DFT results

intermetallic LaZr2Ga2(100) surface [No. 139], 4.3 Å thin film / r²SCAN+SOC / E_vac − E_F 3.2 eV
intermetallic SrRh2Zn(11-20) surface [No. 166], 10.9 Å thin film / vdW-DF2 (remark: doubtful: it includes the strain energy of another functional's geometry) / E_surf 1.0 J/m²
titanium tungsten cobalt germanide Ti2WCo3Ge3 [No. 38], (010) slab, 20.9 Å thin film / HSEsol / computed E_g 0.0 eV
intermetallic Lu2Ni2In(100) surface [No. 127], 7.2 Å thin film / optB88-vdW (remark: doubtful) / electronic density of states near the Fermi level (within about 0.2 eV) 0.761 states/eV per atom
SbPS4 [C2221] / r²SCAN+rVV10 / computed largest gap near E_F 2.051 eV / computed E_LUMO − E_HOMO 2.051 eV
indium gallium aluminum telluride In2GaAlTe4 [No. 5] / r²SCAN+rVV10+SOC (remark: doubtful) / directionally averaged hole effective mass (harmonic mean) 0.642 mₑ
europium dicarbide(100) surface [No. 139], 7.6 Å thin film / hybrid DFT (HSE06) (remark: doubtful: it includes the strain energy of another functional's geometry) / E_surf 0.9 J/m²
intermetallic PtPd6Cd [No. 123] / r²SCAN-L / electronic density of states near the Fermi level (within about 0.4 eV) 1.307 states/eV per atom
titanium iridium germanide TiIrGe [No. 190], point defect Pb_{Ge}, 1 in every 12 substituted / SCAN+rVV10 (remark: doubtful: the average over energy may be far from the value at the Fermi level itself, and can even change the other way) / electronic density of states near the Fermi level (within about 0.4 eV) 0.356 states/eV per atom
intermetallic NbMoCo5Pt [No. 1] / DFT (PBEsol) / density 11.70 g/cc / average nearest-neighbor distance 2.482 angstrom / lattice parameter along the a axis 6.609 angstrom / b-axis lattice constant 6.611 angstrom / length of lattice vector c 6.682 angstrom / mean nearest-neighbour (NN) distance of niobium for a coordination number of 12 2.600 angstrom
corundum-type indium(III) sulfide, point defect Ru_{In}, 1 in every 12 substituted / DFT (r2SCAN) / lattice parameter along the a axis 6.562 angstrom / length of lattice vector c 17.52 angstrom / average of the 6 shortest interatomic distances from the doping site 2.420 angstrom / per-atom volume change ΔV/V_0 -2.436 %
titanium molybdenum carbide Ti4MoC5 [No. 166] / GFN1-xTB (tight binding) / Voigt–Reuss–Hill shear modulus 127.9 GPa / Young's modulus (Voigt–Reuss–Hill average) 324.6 GPa / stiffness matrix element C11 415.3 GPa / stiffness matrix element C12 151.2 GPa / stiffness matrix element C13 151.9 GPa / stiffness matrix element C33 372.8 GPa